DFT results

Task: estimate the HSE06 result for the zirconium tin oxide ZrSnO4 (No. 13).
Answer: calculated smallest direct gap 5.46 eV

Task: estimate the r²SCAN result for the titanium iron cobalt silicide TiFeCoSi (No. 216).
Answer: calculated energy band gap 0.00 eV

Q: What does r²SCAN+rVV10 give for AlI3Cl6 (31-1) (No. 15)?
A: The E_surf is 0.15 J/m².

Q: What does B3LYP give for the calcium zinc oxide CaZn15O16 (No. 8)?
A: The average volume per atom is 12.6 Å^3/atom.

Q: What does r²SCAN give for the silver zinc hafnium fluoride AgZn7Hf8F48 (No. 2) (remark: the magnetic order is undecided)?
A: The site magnetic moment (max.) is 0.64 μ_B, the μ_0M_s is 0.01 T and the magnetic energy difference ΔE = E_other − EFM (lowest-energy other order) is 0.0 meV per magnetic atom.

Task: estimate the r²SCAN result for a (10-1)-oriented surface of magnesium zirconium nitride MgZr2N3 (No. 12).
Answer: E_surf 1.38 J/m²

Task: estimate the r²SCAN+rVV10 result for Sc2C (P-3m1).
Answer: density ρ 3.15 g/cm³, E_hull (compound itself excluded from the hull) 27 meV/atom, cohesive energy per atom 5.94 eV/atom and total density of states (TDOS) at EF 0.44 per eV per atom

Measurements on Ag2In2GeS6 (Cc) find an optical gap of 2.0 eV (single crystal, 200 K).
Task: estimate the DD-r²SCANH with spin-orbit coupling result for Ag2In2GeS6 (Cc).
Answer: calculated energy band gap 2.45 eV